We ran PBEsol ΔSCF on r2SCAN+rVV10 geometries on a C atom (in C6H19AlN3; bonded to 3 H and N; C-N 1.45 Å; one of 4 alike) of reacted Al(NMe2)3 (turned into C6H19AlN3 (with H from the slab, on Al and O)) on amorphous Al2O3 surface with OH at an areal density of 7.2 nm⁻² (coverage 0.90 × 10¹⁴ cm⁻²) (remark: its lab check passed, but had no case like this; one small patch, and a learned potential made the glass; the surface is metastable, as it has a lower form; other products may be lower) and found that its C 1s binding energy (referenced to the vacuum level of the adsorbate-free surface, calibrated to one measured line) is 291.11 eV.
When a C atom (bonded to H and 2 C) of intact adsorbed aniline on bare RuAl(110) surface (coverage 1.00 × 10¹⁴ cm⁻²) is calculated with PBEsol ΔSCF on r2SCAN+rVV10 geometries (remark: its lab check passed, but had no case like this), the C 1s XPS peak position on a Fermi-referenced binding-energy scale calibrated with one measured line is 284.41 eV.
We ran r2SCAN ΔSCF on r2SCAN+rVV10 geometries on a C atom (in C10H14IrO4; bonded to H and 2 C; one of 2 alike) of the adsorbed product of the step N-H* + Ir(acac)3 → N-Ir(acac)2* + Hacac on (0001) face of beta-Si3N4 bearing 6.0 NH2 and 6.0 NH species per square nanometre (coverage 0.67 × 10¹⁴ cm⁻²) (remark: its lab check passed, but had no case like this; the product may have lower forms; less sure, as electrons probably drifted into a level that the hole pulls down) and found that its C 1s binding energy (referenced to the vacuum level of the adsorbate-free surface, calibrated to one measured line) is 288.51 eV.
When a C atom (in C2H6In; bonded to 3 H and In) of the adsorbed product of the step InMe3 → InMe2* + Me* on bare Mo(110) (coverage 0.89 per nm²) is calculated with PBEsol ΔSCF on r2SCAN+rVV10 geometries (remark: its lab check passed, but had no case like this; the product may have lower forms; a charge-transfer final state, so the main line may lie higher), the C 1s XPS peak position on a Fermi-referenced binding-energy scale calibrated with one measured line is 283.76 eV.
When a C atom (in a molecule with no bond to the surface; bonded to 3 H and C) of intact adsorbed BuPO3H2 on amorphous SiO2 with a surface Si-CH3 density of 4.1 nm⁻² (coverage 0.69 × 10¹⁴ cm⁻²) is calculated with HSE06 ΔSCF on r2SCAN+rVV10 geometries (remark: its lab check passed, but had no case like this; one small patch, and a learned potential made the glass), the C 1s binding energy (referenced to the vacuum level of the adsorbate-free surface, calibrated to one measured line) is 289.62 eV.
We ran RPBE ΔSCF on r2SCAN+rVV10 geometries on a C atom (bonded to 3 H and C; 3.4 Å above the adsorbate-free surface's top heavy atom; one of 2 alike) of intact adsorbed AlEt3 on pristine Cu(111) (coverage 1.14 × 10¹⁴ cm⁻²) (remark: its lab check passed, but had no case like this) and found that its C 1s XPS peak position on a Fermi-referenced binding-energy scale calibrated with one measured line is 284.19 eV.
When a C atom (in C9H24HfN3; bonded to 3 H and N; one of 3 alike) of the adsorbed product of the step Hf(NEtMe)4 → Hf(NEtMe)3* + NEtMe* on clean (100) surface of silicon with p(2×2) ordering of buckled dimers (coverage 0.85 × 10¹⁴ cm⁻²) is calculated with r2SCAN ΔSCF on r2SCAN+rVV10 geometries (remark: its lab check passed, but had no case like this; the product may have lower forms), the C 1s binding energy (referenced to the vacuum level of the adsorbate-free surface, calibrated to one measured line) is 290.98 eV.
We ran RPBE ΔSCF on r2SCAN+rVV10 geometries on a C atom (bonded to H, O and 2 C; one of 2 alike) of gaseous bis(1-dimethylamino-2-propoxo)nickel (Ni(dmap)2) (isolated molecule) (remark: its lab check passed, but lacked some of these elements) and found that its C 1s binding energy (referenced to the vacuum level, calibrated to one measured line) is 290.89 eV and its C 1s CLS relative to C coordinated to 4 H in an isolated CH4 molecule is 0.05 eV.
When a C atom (bonded to H and 2 O) of intact adsorbed HCOOH on Ru(0001), with a quarter layer of O in hcp hollows (2×2) (coverage 0.99 per nm²) is calculated with PBEsol ΔSCF on r2SCAN+rVV10 geometries, the C 1s XPS peak position on a Fermi-referenced binding-energy scale calibrated with one measured line is 287.34 eV.
We ran RPBE ΔSCF on r2SCAN+rVV10 geometries on a C atom (in C4O4W; bonded to O and W, and to 3 Rh of the surface) of reacted W(CO)6 (split into C4O4W (on Rh) and 2 × CO (on Rh)) on pristine Rh(111) (coverage 1.01 × 10¹⁴ cm⁻²) (remark: its lab check passed, but had no case like this; other products may be lower) and found that its C 1s XPS peak position on a Fermi-referenced binding-energy scale calibrated with one measured line is 285.29 eV.
We ran r2SCAN ΔSCF on r2SCAN+rVV10 geometries on a C atom (bonded to 3 H and C; 0.6 Å above the adsorbate-free surface's top heavy atom; one of 2 alike) of intact adsorbed AlEt3 on bare amorphous InGaZnO4 (coverage 0.86 per nm²) (remark: its lab check passed, but had no case like this; one small patch, and a learned potential made the glass; at best metastable, as a reacted form is lower) and found that its C 1s binding energy (referenced to the vacuum level of the adsorbate-free surface, calibrated to one measured line) is 289.73 eV.
We ran RPBE ΔSCF on r2SCAN+rVV10 geometries on a C atom (bonded to 2 C and 2 Co) of gaseous dicobalt hexacarbonyl tert-butylacetylene (CCTBA) (free molecule) and found that its C 1s binding energy (referenced to the vacuum level, calibrated to one measured line) is 290.23 eV and its C 1s CLS relative to C coordinated to 4 H in an isolated CH4 molecule is -0.61 eV.
When a C atom (in C4H10N; bonded to 3 H and C; one of 3 alike) of reacted SiH2(NHtBu)2 (split into C4H12NSi (on Hf and O) and C4H10N (on Hf)) on HfO2(-111) (monoclinic, clean surface) (coverage 0.76 × 10¹⁴ cm⁻²) is calculated with r2SCAN ΔSCF on r2SCAN+rVV10 geometries (remark: its lab check passed, but had no case like this; other products may be lower), the C 1s binding energy (referenced to the vacuum level of the adsorbate-free surface, calibrated to one measured line) is 289.94 eV.
When a C atom (bonded to 3 H and C; one of 8 alike) of gaseous tetraisopropoxozirconium (Zr(OiPr)4) (isolated molecule) is calculated with PBEsol ΔSCF on r2SCAN+rVV10 geometries (remark: its lab check passed, but lacked some of these elements), the C 1s binding energy (referenced to the vacuum level, calibrated to one measured line) is 290.18 eV and the C 1s CLS relative to C coordinated to 4 H in an isolated CH4 molecule is -0.66 eV.
We ran RPBE ΔSCF on r2SCAN+rVV10 geometries on a C atom (in CH3AlCl; bonded to 3 H and Al) of reacted AlMe2Cl (split into CH3AlCl (on Co and Si) and CH3 (on Si)) on CoSi2(111) (bare, Si-Co-Si termination) (coverage 0.91 × 10¹⁴ cm⁻²) (remark: its lab check passed, but had no case like this; other products may be lower) and found that its C 1s XPS peak position on a Fermi-referenced binding-energy scale calibrated with one measured line is 283.44 eV.
We ran PBEsol ΔSCF on r2SCAN+rVV10 geometries on a C atom (in C4HF5; bonded to 2 F and C, and to N of the surface) of reacted hexafluorobutadiene (split into C4HF5 (with H from the slab, on N) and F (with no bond to the surface)) on (0001) face of AlN with three quarters of its outermost aluminum atoms bound to NH2 and the remainder to NH3 (coverage 1.00 × 10¹⁴ cm⁻²) (remark: its lab check passed, but had no case like this; the slab has an unscreened polarization field; the slab's own field lowers the top's lines by roughly 0.55 eV against the substrate's; other products may be lower) and found that its C 1s binding energy (referenced to the vacuum level of the adsorbate-free surface, calibrated to one measured line) is 293.69 eV.
We ran HSE06 ΔSCF on r2SCAN+rVV10 geometries on a C atom (bonded to H, 2 C and Sc; C-C 1.41 Å, C-Sc 2.67 Å; one of 6 alike) of gaseous tris(methylcyclopentadienyl)scandium (Sc(MeCp)3) (free molecule) (remark: its lab check passed, but lacked some of these elements) and found that its C 1s binding energy (referenced to the vacuum level, calibrated to one measured line) is 289.26 eV and its C 1s CLS relative to C coordinated to 4 H in an isolated CH4 molecule is -1.58 eV.
We ran r2SCAN ΔSCF on r2SCAN+rVV10 geometries on a C atom (in C8H10O2Ru; bonded to 3 H and C; one of 2 alike) of the adsorbed product of the step Ru(dmbd)(CO)3 → Ru(dmbd)(CO)2* + CO* (dmbd = 2,3-dimethylbutadiene) on pristine Ta(110) (coverage 0.81 × 10¹⁴ cm⁻²) (remark: its lab check passed, but had no case like this; the product may have lower forms; a charge-transfer final state, so the main line may lie higher) and found that its C 1s XPS peak position on a Fermi-referenced binding-energy scale calibrated with one measured line is 285.06 eV.
When a C atom (bonded to 2 H, C and Si) of intact adsorbed Si(nPr)Cl3 on bare TiN(100) (coverage 0.86 per nm²) is calculated with PBEsol ΔSCF on r2SCAN+rVV10 geometries (remark: its lab check passed, but had no case like this; at best metastable, as a reacted form is lower; a bond of the surface opens; the hole is probably overscreened in this small cell), the C 1s XPS peak position on a Fermi-referenced binding-energy scale calibrated with one measured line is 285.04 eV.
We ran r2SCAN ΔSCF on r2SCAN+rVV10 geometries on a C atom (bonded to 3 H and Si; one of 3 alike) of intact adsorbed SiMe3Cl on Ir(111) with a quarter monolayer of O adsorbed at fcc hollows in a (2×2) pattern (coverage 0.98 × 10¹⁴ cm⁻²) (remark: its lab check passed, but had no case like this; at best metastable, as a reacted form is lower; the hole is probably overscreened in this small cell) and found that its C 1s XPS peak position on a Fermi-referenced binding-energy scale calibrated with one measured line is 284.07 eV.
When a surface C atom (bonded to 4 Si; 1.5 Å below the surface's top heavy atom; one of 8 alike) of bare 4H-SiC(11-20) is calculated with PBEsol ΔSCF on r2SCAN+rVV10 geometries, the C 1s binding energy (referenced to the vacuum level, calibrated to one measured line) is 288.25 eV and the ΔEB(C 1s) relative to the substrate line is 0.15 eV.
When a C atom (in C9H21O6Ti; bonded to 3 H and C; one of 6 alike) of the adsorbed product of the step O-Ti(OiPr)3* + O3 → O-Ti(OiPr)2(OCMe2-OOOH)* (earlier: Ti(OiPr)4 binds at O-H and loses OiPr as iPrOH) on hydroxylated anatase TiO2(001) at a terminal OH coverage of 4.7 nm⁻² (coverage 0.78 × 10¹⁴ cm⁻²) is calculated with PBEsol ΔSCF on r2SCAN+rVV10 geometries (remark: its lab check passed, but had no case like this; the real surface's full reconstruction is left out; the product may have lower forms), the C 1s binding energy (referenced to the vacuum level of the adsorbate-free surface, calibrated to one measured line) is 289.96 eV.
We ran r2SCAN ΔSCF on r2SCAN+rVV10 geometries on a C atom (bonded to 3 N) of gaseous N,N'-diisopropyl-N'',N''-dimethylguanidine (Hguan) (free molecule) and found that its C 1s binding energy (referenced to the vacuum level, calibrated to one measured line) is 292.26 eV, its C 1s CLS relative to C coordinated to 4 H in an isolated CH4 molecule is 1.42 eV, its C 1s CLS in the initial-state approximation, relative to C bonded to 4 H in an isolated CH4 molecule is 2.70 eV and its C 1s core-level shift minus its initial-state part, relative to C bonded to 4 H in gas-phase CH4 is -1.28 eV.